Simulation summary

PBEsol predicts that the (100) surface of CdZn2S2Se (space group I-4m2) (4.0 Å film) has a surface energy of 0.37 J/m².

SevenNet-l3i5 (machine-learned potential) predicts that the delta′-Ti2N (001) surface (space group I41/amd) (6.6 Å film) has a surface energy of 1.64 J/m².

LDA predicts that the Bi2O2Se (100) surface (space group I4/mmm) (5.8 Å film) has a surface energy of 0.99 J/m².

r2SCAN predicts that the NiCoFe (010) surface (space group Imm2) (8.8 Å film) (remark: doubtful: it includes the strain energy of another functional's geometry) has a surface energy of 2.55 J/m².

r2SCAN+D4 gives the Al4GaAs5 (010) surface (space group Cm) (8.0 Å film) (remark: doubtful: it includes the strain energy of another functional's geometry) a surface energy of 0.93 J/m².

SevenNet-0 (machine-learned potential) gives the Sc2CaCO2 (100) surface (space group I4/mmm) (5.9 Å film) a surface energy of 1.01 J/m².

SevenNet-l3i5 (machine-learned potential) gives the InAlGaP3 (11-20) surface (space group P3m1) (9.9 Å film) a surface energy of 0.65 J/m².

PBE gives the (001) surface of RuIr (space group Pmmn) (19.0 Å film) a surface energy of 3.50 J/m².